## BaSrHg4 [P6/mmm, hexagonal]
DFT (r2SCAN) results
formation energy: -0.57 eV/atom

## LaAu [Cmcm]
r2SCAN+rVV10 results
density: 10.24 g/cm³
energy above competing phases: -73 meV/atom
cohesive energy: 4.89 eV/atom
states at Fermi level: 0.61 per eV per atom

## PtZnSi [Pnma]
DFT (r2SCAN) results
share of sunlight that a flat surface absorbs: 23 %
plasmonic quality −ε1/ε2 at 633 nm: 2.34
reflectance at 633 nm: 83 %
transmittance of daylight through a film 10 nm thick: 49 %

## Lu2NiPd [P4/mmm, tetragonal]
DFT (PBEsol) results
logarithmic mean energy of the phonons that couple: 10.4 meV
product of λ and the phonons' mean square energy: 41 meV²

## Sc2(CN2)3 [P6322]
r2SCAN, of the electrons alone, at long wavelengths results
refractive index: 2.082
birefringence: 0.724

## alpha-quartz GeO2 [P3121, trigonal]
r2SCAN, for one domain at 0 K results
size of the longitudinal piezoelectric coefficient d along c: 0.0 pC/N

## CaMg4Pd [Pmma, orthorhombic]
DFT (r2SCAN) results
magnetic moment: 0.00 μB/atom

## BaCdSiTe4 [I-4, tetragonal]
DD-RSH-CAM with spin-orbit coupling results
computed excess of the least direct gap over the band gap by DD-RSH-CAM: 0.00 eV

## CaAu [Cmcm, orthorhombic]
isotropic Eliashberg theory in PBEsol results
superconducting temperature by isotropic Eliashberg theory: 0.0 K

## LaScSi2H2 [Amm2, orthorhombic]
DFT (r2SCAN) results
density: 4.33 g/cm³
energy above competing phases: 65 meV/atom
cohesive energy: 4.34 eV/atom
states at Fermi level: 0.15 per eV per atom

## RbNbO3 [Pbcm, orthorhombic]
hybrid DFT (HSE06) results
computed band gap: 5.40 eV

## InGaS2 [P21/m]
r2SCAN+rVV10 results
volume: 23.9 Å³/atom

## CsSb3Te2 [C2, monoclinic]
r2SCAN+rVV10 results
magnetic moment: 0.00 μB/atom

## ZrSn2F8 [C2/m]
a symmetry test for polarity (on r2SCAN+rVV10's structure) results
ideal switching field: 0.0 MV/cm

## beta-Na3SbS4
DD-RSH-CAM with spin-orbit coupling results
computed excess of the least direct gap over the band gap by DD-RSH-CAM: 0.14 eV

## TlAg2RhF6 [R-3]
DFT (r2SCAN) results
formation energy: -1.60 eV/atom

## KGeBrF2 [Pnma, orthorhombic]
hybrid DFT (HSE06) results
computed least direct gap: 4.90 eV

## H5O2F [P21, monoclinic]
a switching path (energies and Berry phases in r2SCAN+rVV10) results
ideal switching field: 58.6 MV/cm

## Nb4Pd [Fmmm, orthorhombic]
r2SCAN+rVV10 results
highest plasma frequency of any direction: 7.39 eV
difference between the highest and the lowest plasma frequency: 2.53 eV

## Sr2PdO3 [Immm, orthorhombic]
a calculation of effective masses (r2SCAN on HSE06's structure, without spin-orbit coupling) results
hole mass in the lightest direction: 0.63 mₑ
holes' distance to the next band at their edge: 0.38 eV
electrons' least distance to the next band, among the states near their edge: 2.83 eV
holes' least distance to the next band, among the states near their edge: 0.05 eV
mean mass of the heavier carrier in r2SCAN: 1.72 mₑ

## KHgBi [P4/nmm, tetragonal]
r2SCAN+rVV10 results
density: 7.43 g/cm³
energy above competing phases: 41 meV/atom
cohesive energy: 1.72 eV/atom
states at Fermi level: 0.28 per eV per atom

## CsNa4Bi4 [P4/mmm, tetragonal]
r2SCAN+rVV10 results
formation energy: -0.29 eV/atom

## Na2S4O6·2H2O [C2, monoclinic]
DFT (r2SCAN) results
remark: without LO-TO splitting
highest zone-center phonon: 3726 cm-1

## NaSeO2F [Cc, monoclinic]
r2SCAN, of the electrons alone, at long wavelengths results
refractive index: 1.659
birefringence: 0.092

## YSeBr [Pmmn, orthorhombic]
r2SCAN+rVV10 results
remark: or more
hole mass in the heaviest direction: 50 mₑ

## TiNbO3N [P-1]
DD-r2SCANH with spin-orbit coupling results
excess of the least direct gap over the band gap by DD-r2SCANH: 0.25 eV

## elpasolite Cs2LiYCl6
r2SCAN+rVV10 results
lowest optical vibration at Γ: 53 cm⁻¹
highest vibration at Γ, with the longitudinal shift: 306 cm⁻¹

## Ba2N [R-3m, rhombohedral]
r2SCAN+D3 results
density: 4.60 g/cm³
energy above competing phases: -87 meV/atom
states at Fermi level: 0.61 per eV per atom

## Cs2TlAgF6 [Fm-3m, cubic]
DFT (r2SCAN) results
computed band gap: 1.17 eV

## CsKLa2O4 [Pm, monoclinic]
DFT (r2SCAN) results
density: 5.27 g/cm³
energy above competing phases: 49 meV/atom
cohesive energy: 5.38 eV/atom

## LuYIr2 [Fm-3m, cubic]
DFT (PBEsol) results
magnetic moment: 0.00 μB/atom

## pyrochlore Sc2Ge2O7
G0W0 with the Bethe-Salpeter equation (from r2SCAN) results
energy of the lowest direct exciton by G0W0 and the Bethe-Salpeter equation: 5.67 eV
computed binding energy of the exciton that the optical gap counts: 0.87 eV